DFT results

| crystal | space group | system | theory | remark | result |
|---|---|---|---|---|---|
| YbZnPb | P63mc | (10-10)-oriented surface, 8.1 Å thick film | GAM | - | D(E) averaged from about 0.2 eV below to about 0.2 eV above EF 0.619 states/eV per atom |
| Ir4Co6NiPtAl4 | Fmmm | - | DFT (r2SCAN) | - | D(E) averaged from about 0.4 eV below to about 0.4 eV above EF 0.571 states/eV per atom; electron spin polarization in an energy window around EF -44.01 %; maximum spin magnetic moment on a single atom 1.922 μB |
| CuGaCr4S8 | F-43m | neutral Cr interstitial, 28-atom cell | PBEsol+DMFT | not the ground state | largest persistent d-electron local moment in the paramagnet 4.255 μB; largest equal-time local magnetic moment of any d shell 4.348 μB |
| V4SnC2Se | P-6m2 | - | SevenNet-l3i5 (machine-learned potential) | - | volume 13 Å3/atom |